{"compound": "wurtzite-type GaN with boron substituted on 4.17% of the cation sites", "system": "(0001) film, -2% epitaxial strain, one Ga46B2N48 SQS supercell", "method": "LDA", "remark": "the same calculation in r2SCAN+rVV10 missed its lab check", "optical permittivity perpendicular to c": 5.49, "optical permittivity along c": 5.85}
{"compound": "wurtzite Al0.75Sc0.25N with 8.33% Si on the cation sublattice and 8.33% C on the anion sublattice", "system": "relaxed lattice parameters and positions (zero stress), one Al32Sc12Si4C4N44 SQS, no configurational averaging", "method": "r2SCAN+rVV10", "remark": "this method missed its lab check", "optical permittivity perpendicular to c": 5.04, "optical permittivity along c": 5.28}
{"compound": "wurtzite-type AlN with gadolinium substituted on 33.3% of the cation sites", "system": "relaxed lattice parameters and positions (zero stress), one Al32Gd16N48 SQS, no configurational averaging", "method": "LDA", "remark": "the same calculation in r2SCAN+rVV10 missed its lab check", "optical permittivity perpendicular to c": 5.91, "optical permittivity along c": 5.95}
{"compound": "wurtzite-type AlN with neodymium substituted on 4.17% of the cation sites", "system": "relaxed lattice parameters and positions (zero stress), one Al46Nd2N48 SQS, no configurational averaging", "method": "LDA", "remark": "the same calculation in r2SCAN+rVV10 missed its lab check", "optical permittivity perpendicular to c": 4.71, "optical permittivity along c": 4.88}
{"compound": "wurtzite-type Al0.75Sc0.25N with lanthanum substituted on 16.7% of the cation sites", "system": "(0001) film, 0% epitaxial strain, one Al28Sc12La8N48 SQS supercell", "method": "r2SCAN+rVV10", "remark": "this method missed its lab check", "optical permittivity perpendicular to c": 5.69, "optical permittivity along c": 5.79}
{"compound": "Al-doped wurtzite ZnO with Al on 12.5% of cation sites and charge-compensating vacancies on 6.25% of cation sites", "system": "relaxed lattice parameters and positions (zero stress), one Zn39Al6O48 SQS, no configurational averaging", "method": "PBEsol", "remark": "the same calculation in r2SCAN+rVV10 missed its lab check", "optical permittivity perpendicular to c": 4.46, "optical permittivity along c": 4.54}
{"compound": "wurtzite AlN with Lu on 8.33% of the cation sites", "system": "(0001) film at +3% biaxial strain, one quasi-random Al44Lu4N48 cell", "method": "LDA", "remark": "the same calculation in r2SCAN+rVV10 missed its lab check", "optical permittivity perpendicular to c": 4.79, "optical permittivity along c": 4.99}
{"compound": "Zn-Si co-doped wurtzite Al0.67Sc0.33N with 2.08% Zn and 2.08% Si on the cation sites", "system": "relaxed lattice parameters and positions (zero stress), one Al30Sc16SiZnN48 SQS, no configurational averaging", "method": "r2SCAN+rVV10", "remark": "this method missed its lab check", "optical permittivity perpendicular to c": 5.00, "optical permittivity along c": 5.26}
{"compound": "Zn-Si co-doped wurtzite AlN with 8.33% Zn and 8.33% Si on the cation sites", "system": "(0001) film, +3% epitaxial strain, one Al40Zn4Si4N48 SQS supercell", "method": "LDA", "remark": "the same calculation in r2SCAN+rVV10 missed its lab check", "optical permittivity perpendicular to c": 4.70, "optical permittivity along c": 4.89}
{"compound": "Be-Ti co-doped wurtzite AlN with 25% Be and 25% Ti on the cation sites", "system": "relaxed lattice parameters and positions (zero stress), one Al24Be12Ti12N48 SQS, no configurational averaging", "method": "r2SCAN+rVV10", "remark": "this method missed its lab check", "optical permittivity perpendicular to c": 5.55, "optical permittivity along c": 5.94}
{"compound": "wurtzite-type Al0.67Sc0.33N with yttrium substituted on 8.33% of the cation sites", "system": "(0001) film, -2% epitaxial strain, one Al28Sc16Y4N48 SQS supercell", "method": "r2SCAN", "remark": "the same calculation in r2SCAN+rVV10 missed its lab check", "optical permittivity perpendicular to c": 5.18, "optical permittivity along c": 5.33}
{"compound": "wurtzite-type GaN with lanthanum substituted on 16.7% of the cation sites", "system": "(0001) film, +1% epitaxial strain, one Ga40La8N48 SQS supercell", "method": "r2SCAN", "remark": "the same calculation in r2SCAN+rVV10 missed its lab check", "optical permittivity perpendicular to c": 6.26, "optical permittivity along c": 6.27}
{"compound": "wurtzite Al0.67Sc0.33N with C on 2.08% of the anion sites and O on 2.08% of the anion sites", "system": "stress-free, one quasi-random Al32Sc16CN46O cell", "method": "r2SCAN", "remark": "the same calculation in r2SCAN+rVV10 missed its lab check", "optical permittivity perpendicular to c": 4.98, "optical permittivity along c": 5.28}
{"compound": "wurtzite-type GaN with gadolinium substituted on 16.7% of the cation sites", "system": "(0001) film, -3% epitaxial strain, one Ga40Gd8N48 SQS supercell", "method": "PBEsol", "remark": "the same calculation in r2SCAN+rVV10 missed its lab check", "optical permittivity perpendicular to c": 6.28, "optical permittivity along c": 6.57}
{"compound": "Si-doped wurtzite GaN with Si on 12.5% of cation sites and charge-compensating vacancies on 4.17% of cation sites", "system": "relaxed lattice parameters and positions (zero stress), one Ga40Si6N48 SQS, no configurational averaging", "method": "r2SCAN+rVV10", "remark": "this method missed its lab check", "optical permittivity perpendicular to c": 5.17, "optical permittivity along c": 5.34}
{"compound": "wurtzite AlN with Be on 12.5% of the cation sites and compensating vacancies on 4.17% of the N sites", "system": "stress-free, one quasi-random Al42Be6N46 cell", "method": "PBEsol", "remark": "the same calculation in r2SCAN+rVV10 missed its lab check", "optical permittivity perpendicular to c": 4.55, "optical permittivity along c": 4.78}
{"compound": "Zr-doped wurtzite GaN with Zr on 18.8% of cation sites and charge-compensating vacancies on 6.25% of cation sites", "system": "relaxed lattice parameters and positions (zero stress), one Ga36Zr9N48 SQS, no configurational averaging", "method": "LDA", "remark": "the same calculation in r2SCAN+rVV10 missed its lab check", "optical permittivity perpendicular to c": 6.27, "optical permittivity along c": 6.47}
{"compound": "Zn-V co-doped wurtzite AlN with 4.17% Zn and 2.08% V on the cation sites", "system": "relaxed lattice parameters and positions (zero stress), one Al45Zn2VN48 SQS, no configurational averaging", "method": "HSE06", "remark": "the same calculation in r2SCAN+rVV10 missed its lab check", "optical permittivity perpendicular to c": 4.31, "optical permittivity along c": 4.53}
{"compound": "wurtzite Al0.75Sc0.25N with B on 8.33% of the cation sites", "system": "(0001) film at +2% biaxial strain, one quasi-random Al32Sc12B4N48 cell", "method": "LDA", "remark": "the same calculation in r2SCAN+rVV10 missed its lab check", "optical permittivity perpendicular to c": 5.33, "optical permittivity along c": 5.57}
{"compound": "wurtzite-type Ga0.75Sc0.25N with gadolinium substituted on 12.5% of the cation sites", "system": "relaxed lattice parameters and positions (zero stress), one Ga30Sc12Gd6N48 SQS, no configurational averaging", "method": "HSE06", "remark": "the same calculation in r2SCAN+rVV10 missed its lab check", "optical permittivity perpendicular to c": 5.54, "optical permittivity along c": 5.70}
{"compound": "wurtzite-type AlN with indium substituted on 4.17% of the cation sites", "system": "relaxed lattice parameters and positions (zero stress), one Al46In2N48 SQS, no configurational averaging", "method": "r2SCAN", "remark": "the same calculation in r2SCAN+rVV10 missed its lab check", "optical permittivity perpendicular to c": 4.27, "optical permittivity along c": 4.46}
{"compound": "wurtzite-type Al0.67Sc0.33N with lanthanum substituted on 8.33% of the cation sites", "system": "relaxed lattice parameters and positions (zero stress), one Al28Sc16La4N48 SQS, no configurational averaging", "method": "LDA", "remark": "the same calculation in r2SCAN+rVV10 missed its lab check", "optical permittivity perpendicular to c": 5.96, "optical permittivity along c": 6.11}
{"compound": "Hf-doped wurtzite ZnO with Hf on 2.08% of cation sites and charge-compensating vacancies on 2.08% of cation sites", "system": "relaxed lattice parameters and positions (zero stress), one Zn46HfO48 SQS, no configurational averaging", "method": "LDA", "remark": "the same calculation in r2SCAN+rVV10 missed its lab check", "optical permittivity perpendicular to c": 4.97, "optical permittivity along c": 4.98}
{"compound": "wurtzite-type GaN with lanthanum substituted on 33.3% of the cation sites", "system": "(0001) film, -2% epitaxial strain, one Ga32La16N48 SQS supercell", "method": "r2SCAN", "remark": "the same calculation in r2SCAN+rVV10 missed its lab check", "optical permittivity perpendicular to c": 6.81, "optical permittivity along c": 6.93}
{"compound": "wurtzite-type AlN with yttrium substituted on 8.33% of the cation sites", "system": "(0001) film, +1% epitaxial strain, one Al44Y4N48 SQS supercell", "method": "PBEsol", "remark": "the same calculation in r2SCAN+rVV10 missed its lab check", "optical permittivity perpendicular to c": 4.87, "optical permittivity along c": 5.07}
{"compound": "wurtzite-type AlN with lutetium substituted on 16.7% of the cation sites", "system": "(0001) film, -3% epitaxial strain, one Al40Lu8N48 SQS supercell", "method": "PBEsol", "remark": "the same calculation in r2SCAN+rVV10 missed its lab check", "optical permittivity perpendicular to c": 5.04, "optical permittivity along c": 5.26}
{"compound": "Y-doped wurtzite Zn0.67Mg0.33O with Y on 12.5% of cation sites and charge-compensating vacancies on 6.25% of cation sites", "system": "relaxed lattice parameters and positions (zero stress), one Zn23Mg16Y6O48 SQS, no configurational averaging", "method": "PBEsol", "remark": "the same calculation in r2SCAN+rVV10 missed its lab check", "optical permittivity perpendicular to c": 3.92, "optical permittivity along c": 3.98}
{"compound": "wurtzite-type GaN with indium substituted on 33.3% of the cation sites", "system": "(0001) film, -3% epitaxial strain, one Ga32In16N48 SQS supercell", "method": "PBEsol", "remark": "the same calculation in r2SCAN+rVV10 missed its lab check", "optical permittivity perpendicular to c": 6.62, "optical permittivity along c": 7.05}
{"compound": "wurtzite-type Al0.67Sc0.33N with lanthanum substituted on 16.7% of the cation sites", "system": "(0001) film, +1% epitaxial strain, one Al24Sc16La8N48 SQS supercell", "method": "r2SCAN+rVV10", "remark": "this method missed its lab check", "optical permittivity perpendicular to c": 5.84, "optical permittivity along c": 5.97}
{"compound": "wurtzite-type AlN with scandium substituted on 37.5% of the cation sites", "system": "relaxed lattice parameters and positions (zero stress), one Al30Sc18N48 SQS, no configurational averaging", "method": "LDA", "remark": "the same calculation in r2SCAN+rVV10 missed its lab check", "optical permittivity perpendicular to c": 5.46, "optical permittivity along c": 5.78}
{"compound": "Mg-Ti co-doped wurtzite GaN with 4.17% Mg and 4.17% Ti on the cation sites", "system": "relaxed lattice parameters and positions (zero stress), one Ga44Mg2Ti2N48 SQS, no configurational averaging", "method": "HSE06", "remark": "the same calculation in r2SCAN+rVV10 missed its lab check", "optical permittivity perpendicular to c": 5.16, "optical permittivity along c": 5.32}
{"compound": "wurtzite-type Al0.83Sc0.17N with indium substituted on 2.08% of the cation sites", "system": "relaxed lattice parameters and positions (zero stress), one Al39Sc8InN48 SQS, no configurational averaging", "method": "PBEsol", "remark": "the same calculation in r2SCAN+rVV10 missed its lab check", "optical permittivity perpendicular to c": 5.04, "optical permittivity along c": 5.30}